Simulation summary

LAK on r2SCAN geometries predicts that an O atom (bonded to 3 In; 2.91 Å from the defect) at two interstitial H from a split H2 (charge 0; as one H on metal and a hydroxyl; the metals nearest to either H are In at 1.7 Å, Ga at 2.5 Å, In at 2.7 Å, In at 2.8 Å and In at 3.0 Å) in a-InGaO (In:Ga = 2:1) (remark: such values missed their lab check; a learned potential made the glass) has a quadrupole coupling C_Q of ¹⁷O of 4.76 MHz.
rev-vdW-DF2 predicts that the reaction Ru(PhEt)(chd)(g) + 7 N2H4(g) → Ru(s) + 14 HCN(g) + 16 H2(g) (PhEt: ethylbenzene, chd: 1,3-cyclohexadiene) (remark: this method missed its lab check, putting depositions too far uphill) has an electronic reaction energy of 16.83 eV, a reaction free energy with each gas at 1 bar (200 °C) of -2.54 eV, a reaction free energy with each gas at 1 bar (300 °C) of -5.65 eV and a reaction free energy with each gas at 1 bar (400 °C) of -8.81 eV.
r2SCAN+rVV10 predicts that a loss peak (mostly the O-H stretch of weakly hydrogen-bonded OH bonded to Si; the higher in wavenumber of 2 such) in the infrared difference spectrum (after less before, reacting groups only, field normal to the surface, 20 cm-1 line width) of the step O-Hf(C5H5)2Cl* + H2O → O-Hf(C5H5)2(OH)* + HCl (earlier: HfCp2Cl2 binds at O-H and loses Cl as HCl) on α-cristobalite SiO2(101) with 4.9 single silanols per nm² (1.6 nm² cell) (remark: not checked against measurements; the product may have lower forms) has an infrared intensity lost (per cell, as that of one line of the same height) of 4.6 km/mol.
r2SCAN ΔSCF on HSE06 geometries predicts that a Si atom (bonded to 1 H at 1.46 Å and 3 O at 1.63 Å; bonded to the added H; 2.1 Å into the amorphous SiO2 from the Si0.75Ge0.25/SiO2 interface at the channel's lower face) at interstitial H (charge -1; 2.0 Å into the amorphous SiO2 from the Si0.75Ge0.25/SiO2 interface at the channel's lower face) in a stack of HfO2/SiO2 bilayer on (001)-oriented Si0.75Ge0.25 epitaxially strained to the Si lattice (remark: atoms' shifts narrowly missed their lab check; one small model of the interface; the alloy is an ordered stand-in; atoms move off their sites; the frozen core made Si's shifts 12% too large in test molecules) has a core-level Si 2p binding-energy shift (relative to the same atom without the defect) of -1.48 eV.
harmonic transition-state theory on rev-vdW-DF2 gives the elementary step SiH3N(CH3)2* → SiH2N(CH3)2* + H* on the F-precovered (5.1 per nm²) Si-terminated PtSi(011) surface, axes b < a < c (A = 1.58 nm²) (remark: this method missed its lab check on clean surfaces' barriers; the surface itself rearranges; the layer rearranges into a higher form than its reference, and a lower one may exist; any barrier to entering the layer is left out; DFT didn't follow the whole path; may be too fast, as any rise to the separated fragments isn't counted) a log10 of the reaction probability per collision from the gas (300 °C, if the layer doesn't block it) of -3.6.
optB88-vdW//rev-vdW-DF2 gives CH3O* → HCHO* + H* on Al/Cu-terminated η2-CuAl(001) (axes b < c < a) (remark: the same calculation in rev-vdW-DF2 missed its lab check) an activation barrier from the adsorbed reactant of 1.46 eV.
r2SCAN on HSE06 geometries predicts that a Ca atom occupying an Al lattice site complexed with a Mg atom occupying an Al lattice site in α-aluminium oxide (charge -1, spin 1/2, about C1 symmetry, nucleus: Al with 6 O at 1.85 to 1.98 Å, 1.85 Å from the atom with the most spin) (remark: the isotropic part lacks core polarization) has an isotropic ²⁷Al hyperfine coupling a of -12.7 MHz and an axial ²⁷Al hyperfine coupling b (A∥ = a + 2b) of 0.89 MHz.
LAK on r2SCAN geometries predicts that an O atom (bonded to 1 Ga and 3 Zn; 3.12 Å from the defect) at an O vacancy holding two H (charge 0; as two H on metals; the missing O was bonded to 1 Ga and 3 Zn; nearest metals Ga at 1.8 Å, Zn at 2.1 Å, Zn at 2.2 Å, Zn at 3.1 Å and Zn at 3.2 Å) in a-GaZnO (Ga:Zn = 1:2) (remark: such values missed their lab check; a learned potential made the glass; includes a lasting rearrangement of the glass; the sign means little, as η is near 1) has a quadrupole coupling C_Q of ¹⁷O of 1.77 MHz.
PBEsol + Kubo-Greenwood gives O atoms randomly occupying interstitial sites in titanium disilicide (Cmcm) (3.0 per 100 lattice sites, begun on the site that a later DFT search found, atoms at rest, averaged over directions) (remark: not checked against measurements; the extrapolation to zero broadening is over 20% unsure) a residual resistivity of 74.1 μΩ cm and a residual resistivity per defect concentration of 24 μΩ cm per % of sites.
binary-encounter-Bethe (BEB) theory on G0W0 levels//ωB97X-D3(BJ) gives gaseous SiF2(OSiH3) (name: difluoro(siloxo)silicon) (remark: not checked against measurements) an electron energy at the peak of the ionization cross section of 88 eV.
PBEsol ΔSCF on r2SCAN+rVV10 geometries gives a C atom (bonded to 3 H and N; one of 8 alike) of intact adsorbed Zr(NMe2)4 on hydroxylated monoclinic HfO2(-111), with 2.3 terminal OH and 2.3 bridging OH per nm² (coverage 0.76 per nm²) (remark: not checked against measurements; at best metastable, as a reacted form is lower) a core-level C 1s binding-energy shift (relative to C bonded to 3 H and N in gaseous Zr(NMe2)4, a mean over 8 such atoms) of -0.83 eV.
r2SCAN on HSE06 geometries predicts that a C atom occupying a Si lattice site complexed with a Ti atom occupying a Si lattice site in beta-silicon nitride (P6_3/m) (charge -3, spin 1/2, about C1 symmetry, nucleus: Si with 4 N at 1.65 to 1.75 Å, 3.08 Å from the atom with the most spin) (remark: the isotropic part lacks core polarization) has an isotropic ²⁹Si hyperfine coupling a of -25.5 MHz and an axial ²⁹Si hyperfine coupling b (A∥ = a + 2b) of -1.29 MHz.
r²SCAN gives N on S's site next to Ta on Mo's site in 2H-MoS2 (P63/mmc) (2H polytype, at the measured lattice, charge -1, Cs symmetry, local vibrational mode: the 3rd highest of 3) an isotope shift of the harmonic wavenumber (¹⁵N in place of ¹⁴N at the defect's N) of -16.6 cm-1.
r²SCAN gives an O atom (bonded to 1 Ga and 2 Zn at 1.82 to 1.97 Å) in a-InGaZnO (In:Ga:Zn = 1:1:2) (quenched, defect-free, sample ID 8) (remark: such values missed their lab check; a learned potential made the glass; the sign means little, as η is near 1) a quadrupole coupling C_Q of ¹⁷O of 4.42 MHz and a field-gradient asymmetry η of 0.98.
ωB97M-V/SMD//B3LYP-D4 gives aqueous-phase scission of the scandium–oxygen bond in Sc(OH)F(H2O)-OSc(OH)2(H2O) (a molecular model for Sc2O3) by the HF2⁻ ion (extra explicit waters: 3, etchant: 1 M, path: new group binds to the metal first) (remark: this method missed its lab check; in ωB97M-V/SMD it lies below a neighboring minimum, so is no barrier from that side; includes the metal's uptake of water; the metal may hold too few waters; forms with a further bridge, which can be much lower, were left out) a Gibbs energy of the third transition state relative to the separated reactants (2 H transfers, 25 °C) of -110.5 kJ/mol.
HSE06-D3(BJ)//r2SCAN+rVV10 gives the reaction NH3(g) → NH2* + H* (dissociative adsorption; NH2 goes to the Ga atom and H to the N atom) at two bonded surface atoms (bare Ga and bare N) on GaN (10-10) (clean surface, in-plane strain −1.5%) (surface supercell of 1.28 nm²) (remark: not checked against measurements) an adsorption energy before reaction (negative if bound) of -1.70 eV and a reaction energy (from the separated reactants to the product, at the best site found) of -2.19 eV.
HSE gives extra N atom at an interstitial site near the SiO2/Si3N4 interface (distance to interface 1 = 1.2 Å, in a-SiO2, CN(N) = 1 at q = +3, CN(Si) = 3 at q = -3) (remark: one site in one model; the defect moves or rebonds away from this site; its depth differs with its charge; this method missed its lab check; includes rebonding) a vertical level above valence band of amorphous Si3N4 (charge 0 to -1) of 3.74 eV, a relaxation energy after the vertical transition (charge 0 to -1) of 2.25 eV, a vertical level above valence band of amorphous Si3N4 (charge -1 to 0) of -0.01 eV, a relaxation energy after the vertical transition (charge -1 to 0) of 1.50 eV and a mass-weighted displacement ΔQ between the charge states (0/-1) of 10.7 amu^½ Å.
r2SCAN+rVV10 on rescaled rev-vdW-DF2 geometries predicts that subsurface interstitial H under the ferromagnetic Ni(111) surface (the most weakly bound atom of an adsorbed layer of 14.7 H atoms/nm² (7 per cell), with the others left on the surface, most stable site up to 2.15 Å deep) (remark: the same calculation in rev-vdW-DF2 missed its lab check on pure metals) has an energy relative to H on the surface of 0.61 eV.
ωB97M-V/C-PCM//B3LYP-D4 predicts that the Si–H bond-breaking reaction of SiH2(OH)-H with water in the aqueous phase (associative reaction in pure water with 3 more waters included explicitly) (remark: this method missed its lab check; in ωB97M-V/SMD it lies below a neighboring minimum, so is no barrier from that side) has a Gibbs energy of the first transition state relative to the separated reactants (Si-O forms and 2 H transfers, 25 °C) of 99.9 kJ/mol.
transition-state theory on RPBE with r2SCAN+rVV10's prefactor gives one adsorbed Pt atom on a (100)-oriented Cu substrate compressed by 3% along both in-plane directions (remark: not checked against measurements) a rate per path of hopping in the easiest direction (25 °C) of 0.034 s⁻¹, a rate per path of hopping in the easiest direction (100 °C) of 21 s⁻¹, a rate per path of hopping in the easiest direction (250 °C) of 31000 s⁻¹ and a rate per path of hopping in the easiest direction (400 °C) of 1.8e+06 s⁻¹.
PBE0-D3(BJ)//ωB97X-D3(BJ) predicts that the initial complex formed between HfF4 and PH3 in the gas phase before protolytic cleavage to Hf(PH2)F3 and HF (multiplicity = 1) (remark: not checked against measurements) has an enthalpy at 298 K relative to the separated reactants of -41.4 kJ/mol.
HSE gives a Sb atom occupying a Hf lattice site in hafnon (hafnium orthosilicate) (charge -2, spin 1/2, about D2d symmetry, nucleus: Si with 4 O at 1.61 to 1.63 Å, 3.66 Å from the atom with the most spin, mean of 4 alike) (remark: this charge is never the stable one; the isotropic part lacks core polarization) an isotropic ²⁹Si hyperfine coupling a of 1.43 MHz and an axial ²⁹Si hyperfine coupling b (A∥ = a + 2b) of -0.20 MHz.
PBEsol at r2SCAN's lattice gives a P atom occupying a Si lattice site complexed with a Si-site vacancy in 3C-silicon carbide (3C structure, net charge 0, Cs-symmetric geometry) (remark: the ground state's spin is unsure) a bond length P-C (the shortest at the defect) of 1.756 Å.
PBEsol on rescaled r2SCAN geometries predicts that an unsupported (100) film with a thickness of 5.01 nm, made of iridium (Fm-3m) (26-layer slab at 300 K, current in the [011] direction) (remark: not checked against measurements) has a ballistic conductance per width of 110 G₀/nm, a ballistic conductance per cross-sectional area of 1.71 ×10¹⁵ S/m², a ratio to the bulk's ballistic conductance per area of 0.838 and a ratio to the bulk's conductivity (at the same constant relaxation time) of 0.728.
rev-vdW-DF2 gives the reaction Ti(N(CH3)2)2Cl2* → Ti(N(CH3)2)Cl2* + N(CH3)2* on Al-terminated Al3Ti(110) precovered with 7.1 CH3 per nm² (A = 1.4 nm²) (remark: this method missed its lab check on clean surfaces' barriers; the layer has a lower arrangement that the search missed; the layer rearranges into a higher form than its reference, and a lower one may exist; the search may have missed a lower arrangement of the layer; the layer is metastable; only an estimate, as no saddle converged) an energy of the transition state relative to the gas-phase reactant of 2.58 eV.
rev-vdW-DF2 gives surface Al(C2H5)3 splitting into Al(C2H5)2 and C2H5, all adsorbed, on Al/Sc-terminated Al3Sc(111) precovered with 5.2 C2H5 per nm² (A = 1.16 nm²) (remark: this method missed its lab check on clean surfaces' barriers; the layer rearranges into a higher form than its reference, and a lower one may exist; it binds differently on the clean surface) an energy of the transition state less that on the clean surface, both relative to the gas of 2.59 eV.
r²SCAN gives a Ga atom (bonded to 4 O; 3.25 Å from the defect) at an O vacancy holding one H (charge -1; as H on metal; the missing O was bonded to 1 In, 1 Ga and 1 Zn; nearest metals Zn at 1.9 Å, Ga at 1.9 Å, In at 2.2 Å, Ga at 3.2 Å and In at 3.7 Å) in amorphous In-Ga-Zn oxide (In:Ga:Zn = 3:2:1) (remark: not checked against measurements; a learned potential made the glass; metals trap two of the electrons, and in HSE06 such forms are almost never as stable as charge +1; without the cell's charged background, about 0.2 eV higher per unit of positive charge; with the core hole its sign may differ) an initial-state Ga 1s binding-energy shift (relative to its element's mean in the defect-free film) of 0.01 eV and an initial-state Ga 1s binding-energy shift (relative to the same atom without the defect) of -0.27 eV.
PBEsol on r2SCAN geometries gives an Ti atom inserted into amorphous Al2O3 (defect charge 0, ensemble average over cells) (remark: not checked against measurements; a learned potential made the glass; charge or spin leaves the guest in some cells; a lower path may be missing) a barrier to migrate 10 Å from its lowest site of 2.62 eV.
HSE06-D3(BJ)//r2SCAN+rVV10 gives the reaction PH3(g) → PH2* + H* (dissociative adsorption; PH2 goes to the Al atom and H to the N atom) at two top atoms that face each other across a trough (bare Al and bare N) on AlN(10-10) (clean surface) (simulation cell of area 1.23 nm²) (remark: r2SCAN+rVV10 missed its lab check on barriers) an activation barrier (from the adsorbed state) of 0.31 eV, a transition-state energy (relative to the separated reactants) of -0.97 eV and a reverse barrier of 1.07 eV.
GGA-PBEsol gives diffusion of the interstitial Cu along the Σ11 (113)[1-10] symmetric tilt grain boundary in rock-salt TiN (remark: not checked against measurements) a migration barrier (along [1-10]) of 0.68 eV.
r2SCAN molecular dynamics predicts that one impact of a neutral 5 eV H atom on 1L-WSe2 (perpendicular impact, aimed 0.51 Å laterally from a surface Se at the very top and 1.48 Å from a W atom 1.7 Å beneath the top, 0 K slab) (remark: the error in the total energy is over a tenth of the energy lost; one trajectory, not a mean) has a kinetic energy of the atoms that stay (at the run's end, after 95 fs) of 0.05 eV, a gain in potential energy (at the run's end, after 95 fs) of 0.08 eV and an energy carried off by the damping that stands for the surrounding solid (at the run's end, after 95 fs) of 0.00 eV.
RPBE predicts that tin (I4_1/amd) (white-tin-type structure, (010)[100] shear, other stresses relaxed) (remark: the same calculation in r2SCAN missed its lab check; the structure may change to another form before the highest stress) has an ideal shear strength (first peak of the true stress) of 1.57 GPa.